First-principles data

PET-OMAD-S+D3(BJ) (machine-learned potential) gives monoclinic K2CdSiS4 (C2) a lowest optical phonon at the zone centre (negative if imaginary) of 44.00 cm⁻¹.
DFT-r2SCAN predicts that K2BaTa2O7 (I4/mmm) has a lowest optical phonon at the zone centre (negative if imaginary) of 69.08 cm⁻¹, a mean electronic relative permittivity of 3.938, a long-wavelength refractive index (mean over directions) of 1.984 and a birefringence (extraordinary less ordinary index) of -0.135.
DFT-PBEsol gives CuAu-type CuGaTe2 a lowest optical phonon at the zone centre (negative if imaginary) of 53.10 cm⁻¹.
DFT-HSE06 gives TiS2 (P42/mnm) (at 6 GPa) a lowest optical phonon at the zone centre (negative if imaginary) of -29.91 cm⁻¹.
DFT-r2SCAN gives rhombohedral Ge2SeTe (R-3m) a lowest optical phonon at the zone centre (negative if imaginary) of -118.6 cm⁻¹.
DFT-PBEsol gives tetragonal YNiHgGe2 (I-4m2) (with the lattice vectors of YNiHgSi2) a lowest optical phonon at the zone centre (negative if imaginary) of 25.75 cm⁻¹.
HSE12s gives tetragonal Zn4RhNi (I4/mmm) a lowest optical phonon at the zone centre (negative if imaginary) of 44.24 cm⁻¹.
DFT-PBEsol predicts that hexagonal CaCdNH (P6_3mc) has a lowest optical phonon at the zone centre (negative if imaginary) of 48.00 cm⁻¹, a mean electronic relative permittivity of 6.706 and a long-wavelength refractive index (mean over directions) of 2.590.
PBEsol+D3(BJ) predicts that hexagonal CdTe has a lowest optical phonon at the zone centre (negative if imaginary) of 20.66 cm⁻¹.
rev-vdW-DF2 predicts that moncheite (PtTe2) (-2.4% biaxial strain in (0001), no Poisson relaxation) has a lowest optical phonon at the zone centre (negative if imaginary) of 111.6 cm⁻¹.
DFT-HSE06 gives inverse Heusler Fe2CoSi (F-43m) (+0.75% biaxial strain in the (001) plane) (remark: doubtful: the run may have ended in a false, metastable or unconverged electronic or spin state) a lowest optical phonon at the zone centre (negative if imaginary) of -508.4 cm⁻¹.
PET-OMat-S (machine-learned potential) predicts that rhombohedral CaZrBi2 (R-3m) (-2.4% [1-100] uniaxial strain) has a lowest optical phonon at the zone centre (negative if imaginary) of 81.62 cm⁻¹.
MACE-MPA-0 (machine-learned potential) gives PbHg2MgTe4 (I-4) a lowest optical phonon at the zone centre (negative if imaginary) of 12.43 cm⁻¹.
PET-OMat-S (machine-learned potential) gives Ta2W3CN4 (P-6m2) a lowest optical phonon at the zone centre (negative if imaginary) of 52.05 cm⁻¹.
DFT-PBEsol gives NbVPt8 (Cmmm) (on the lattice of NbVAu8) a lowest optical phonon at the zone centre (negative if imaginary) of 38.59 cm⁻¹.
rVV10 predicts that orthorhombic CS2 (Cmce) (under 6 GPa pressure) has a lowest optical phonon at the zone centre (negative if imaginary) of 81.18 cm⁻¹.